First-principles data

Q: What does optB88-vdW give for a (100)-oriented film of PdNiGeSi (≈8-Å-thick layer with the outermost Ge substituted by Zr, indices in the ordered crystal's lattice basis)?
A: The work function is 4.05 eV.

Q: What does DFT-PBEsol give for Co₃CuAg₂Sn₂ (Pmm2, No. 25)?
A: The calculated band-gap energy is 0.00 eV.

Q: What does r²SCAN+D3(BJ) give for an isolated sheet of H₂ZnO₂ (P3̄m1, No. 164) (4-layer-thick film)?
A: The electron affinity is 0.95 eV.

Task: estimate the PBE+D3(BJ) result for an ordered Cd₀.₅Zn₀.₅S(112̄0) slab (R3m, No. 160) (t_film = 7.9 Å).
Answer: electron affinity 3.98 eV

Q: What does MACE-MPA-0+D3(BJ) (machine-learned potential) give for a neutral Fe vacancy in marcasite FeS2 (Pnnm) (24-atom cell, S-rich)?
A: The E_form is 0.59 eV.

Task: estimate the DFT-r2SCAN result for Al12Sb3PAs8 (Cm).
Answer: m_h* (harmonic average over directions) 0.253 mₑ

Task: estimate the DFT (LDA) result for Si₆C₅Sn (Pmm2, No. 25).
Answer: N(E) within ~0.4 eV of E_F 0.107 states/eV per atom

Q: What does DFT-PBEsol give for a titanium substitutional on tantalum (site 3 of 4) in ordered Ta₀.₅Nb₀.₅Sb (P1, No. 1) (dopant: Ti, 25%)?
A: The lattice parameter a is 6.611 Å, the cell length b is 7.384 Å, the unit-cell edge length c is 8.240 Å, the doped-site bond distance d_avg, averaged over the 6 nearest neighbours is 2.753 Å and the change in average atomic volume is -0.166 %.

Q: What does DFT-PBE give for a neutral carbon-site vacancy (next to 3 Ti and 3 Zr) in ZrTi₂C₃ (P3̄m1, No. 164) (supercell size: 24 atoms)?
A: The N(E) within ~0.4 eV of E_F is 0.249 states/eV per atom.

Task: estimate the DFT (LDA) result for an IrPtO₄(100) slab (P4̄2₁m, No. 113) (t_film = 9.1 Å).
Answer: calculated band-gap energy 0.00 eV

Task: estimate the RPBE result for a HfMoC(112̄0) slab (P3m1, No. 156) (t_film = 4.7 Å) (remark: doubtful: it includes the strain energy of another functional's geometry).
Answer: surface formation energy 2.45 J m⁻²

Task: estimate the DFT-r2SCAN result for an isolated sheet of ordered GaSe₀.₅S₀.₅.
Answer: lattice parameter a 3.679 Å, mean NN distance 2.399 Å, distance between the outermost atomic planes 4.667 Å and average distance from Se to its 3 nearest neighbors 2.438 Å

Q: What does DFT-r2SCAN give for the (0001) surface of Rh₂O₃ (rhodium sesquioxide) (R3̄c, No. 167) (t_film = 4.7 Å)?
A: The work function is 5.20 eV.

Task: estimate the DFT-PBE result for the (0001) surface of Sc₂O₃ (scandium(III) oxide) (P3̄m1, No. 164) (t_film = 16.7 Å) (remark: doubtful: it includes the strain energy of another functional's geometry).
Answer: surface formation energy 0.35 J m⁻²

Task: estimate the DFT-PBE result for an ordered In₀.₈Ga₀.₂Bi(100) slab (I4̄m2, No. 119) (t_film = 9.6 Å).
Answer: valence band maximum below the vacuum level 4.11 eV

Task: estimate the MEAM (force field) result for the (110) surface of Ti (titanium) (Fm3̄m, No. 225) (t_film = 10.0 Å).
Answer: surface formation energy 2.27 J m⁻²
Experimentally, Ti (P63/mmc) has a mean surface energy of 1.7 J/m².